Simulation summary

| compound | space group | system | method | remark | result |
|---|---|---|---|---|---|
| Ni2Fe | P2/m | +5.4% shear strain between [010] and [001] | r2SCAN meta-GGA | - | N(E) within ~0.2 eV of E_F 0.751 states/eV per atom; spin polarisation near the Fermi level -64.72 %; highest spin moment of any atom 2.936 μB |
| Ga4Pd3Pt | R3 | - | DFT-LDA | - | N(E) within ~0.2 eV of E_F 0.246 states/eV per atom |
| MnFe3Se4 | P-42m | - | rev-vdW-DF2+SOC | - | N(E) within ~0.2 eV of E_F 1.084 states/eV per atom; highest spin moment of any atom 2.174 μB; maximum magnitude of the site-projected orbital moment 0.125 μB |
| K2N2Ti | P-3m1 | - | HISS | - | N(E) within ~0.2 eV of E_F 0.365 states/eV per atom; elastic stiffness coefficient c11 152.5 GPa; elastic stiffness coefficient c12 47.53 GPa; elastic stiffness coefficient c13 3.23 GPa; elastic stiffness coefficient c33 27.41 GPa; elastic stiffness coefficient c44 -0.19 GPa |
| FeCoPt | P63/mmc | - | PBEsol+SOC | - | N(E) within ~0.2 eV of E_F 0.543 states/eV per atom; highest spin moment of any atom 2.763 μB; maximum magnitude of the site-projected orbital moment 0.094 μB |
| MnNiY | Pmma | - | WC | - | N(E) within ~0.2 eV of E_F 1.216 states/eV per atom |
| Mn2CoGe | F-43m | - | rSCAN | - | N(E) within ~0.2 eV of E_F 0.502 states/eV per atom; ⟨v_F⟩ 3.937 10⁵ m/s; spin polarisation near the Fermi level -26.83 %; highest spin moment of any atom 3.775 μB |
| Cu2NiSn | P4/mmm | - | r2SCAN meta-GGA | - | N(E) within ~0.2 eV of E_F 0.416 states/eV per atom; ⟨v_F⟩ 7.477 10⁵ m/s |
| P4TaTi3 | C2 | - | DFT-LDA | - | N(E) within ~0.2 eV of E_F 0.961 states/eV per atom |
| Ta5Ge2C3 | R-3m | - | r2SCAN meta-GGA | - | N(E) within ~0.2 eV of E_F 0.433 states/eV per atom |
| HgSeSn | P21/m | on the lattice of HgGeSe | DFT-LDA | - | N(E) within ~0.2 eV of E_F 0.215 states/eV per atom |
| Ag5MgSr | I-4m2 | - | r2SCAN meta-GGA | - | N(E) within ~0.2 eV of E_F 0.368 states/eV per atom |
| Sc2RuRhCo4C2 | I4/mmm | - | DFT (PBEsol) | - | N(E) within ~0.2 eV of E_F 0.595 states/eV per atom; spin polarisation near the Fermi level -31.02 %; highest spin moment of any atom 0.215 μB |
| HfMoN3W | Imm2 | at 7.5 GPa | DFT (PBEsol) | - | N(E) within ~0.2 eV of E_F 0.472 states/eV per atom |
| Au5GeZn4 | P4/mmm | - | HSE06 hybrid DFT | - | N(E) within ~0.2 eV of E_F 0.191 states/eV per atom |
| Mn4Ni5 | I4/mmm | +1.5% biaxial strain in the (001) plane | DFT (PBEsol) | not the ground state | N(E) within ~0.2 eV of E_F 0.949 states/eV per atom; spin polarisation near the Fermi level 61.22 %; highest spin moment of any atom 2.866 μB; E_strained − E_unstrained 3.706 meV per atom; average in-plane stress (tensile positive) 3.387 GPa |
| cubic SrVO3 | Pm-3m | +2.25% shear strain between [110] and [001] | r2SCAN meta-GGA | - | N(E) within ~0.2 eV of E_F 0.292 states/eV per atom; spin polarisation near the Fermi level 92.30 %; highest spin moment of any atom 0.882 μB; E_strained − E_unstrained 2.246 meV per atom; shear stress τ 2.834 GPa |
| CoCuNi2Sn4 | P-3m1 | - | LAK | - | N(E) within ~0.2 eV of E_F 0.545 states/eV per atom |
| Pt3TeSe5 | R3 | - | r²SCAN+D3(BJ) | - | N(E) within ~0.2 eV of E_F 0.213 states/eV per atom |
| BaFe2LuO5 | P4/mmm | - | HLE17 | - | N(E) within ~0.2 eV of E_F 0.178 states/eV per atom; spin polarisation near the Fermi level -50.69 %; highest spin moment of any atom 3.754 μB |
| Cr6GaGe | Pm-3 | +1.2% biaxial strain in the (001) plane | r2SCAN meta-GGA | - | N(E) within ~0.2 eV of E_F 0.757 states/eV per atom; E_strained − E_unstrained 5.119 meV per atom; average in-plane stress (tensile positive) 5.713 GPa |
| CoIr5Si3 | I-4m2 | - | DFT (PBEsol) | - | N(E) within ~0.2 eV of E_F 0.968 states/eV per atom; shear modulus (VRH average) 69.04 GPa; isotropic Young's modulus in the Voigt–Reuss–Hill (VRH) scheme 190.1 GPa; elastic stiffness coefficient c11 347.3 GPa; elastic stiffness coefficient c12 257.8 GPa; elastic stiffness coefficient c13 169.7 GPa |
| RuCoNiCu2Al5 | Amm2 | -1.2% uniaxial strain along [001] | HSE06 hybrid DFT | - | N(E) within ~0.2 eV of E_F 0.195 states/eV per atom; spin polarisation near the Fermi level 11.01 %; highest spin moment of any atom 1.363 μB |
| AgAu6Pt | I4/mmm | on the lattice of MgPtAu6 | MS0 | - | N(E) within ~0.2 eV of E_F 0.332 states/eV per atom |
| InPt2 | Fm-3m | at 15 GPa | rVV10 | - | N(E) within ~0.2 eV of E_F 0.297 states/eV per atom; ⟨v_F⟩ 9.419 10⁵ m/s |
| CoFe3MnPt | Pmm2 | on the lattice of MnFe3PtPd | HSE06 hybrid DFT | - | N(E) within ~0.2 eV of E_F 0.335 states/eV per atom; spin polarisation near the Fermi level -39.97 %; highest spin moment of any atom 3.788 μB |
| Co4Al3 | I4/mmm | - | HLE17 | - | N(E) within ~0.2 eV of E_F 0.618 states/eV per atom; spin polarisation near the Fermi level -45.74 %; highest spin moment of any atom 1.367 μB |
| Co5Ti | F-43m | - | DFT-LDA | - | N(E) within ~0.2 eV of E_F 1.430 states/eV per atom; spin polarisation near the Fermi level -60.22 %; highest spin moment of any atom 1.593 μB |
| rutile O2V | P42/mnm | - | OFR2 | - | N(E) within ~0.2 eV of E_F 0.475 states/eV per atom; spin polarisation near the Fermi level 99.91 %; highest spin moment of any atom 1.071 μB |
| BePb3S4 | P-43m | on the lattice of BeCd3S4 | vdW-DF2 | - | N(E) within ~0.2 eV of E_F 0.163 states/eV per atom |
| Mo2CrN | P63/mmc | - | WC | - | N(E) within ~0.2 eV of E_F 1.066 states/eV per atom; spin polarisation near the Fermi level -13.84 %; highest spin moment of any atom 1.046 μB |
| AgCuMgZn6 | Cm | -0.75% biaxial strain in the (010) plane | HSE06 hybrid DFT | - | N(E) within ~0.2 eV of E_F 0.202 states/eV per atom |